1. ordered Sn₀.₅Ge₀.₅Te₁.₅Se₀.₅, atomically thin sheet: PBE (remark: doubtful: the cell and its end members may not have kept one structure) energy of mixing from SnGeSe4 and SnGeTe4 as such sheets 21.34 meV/atom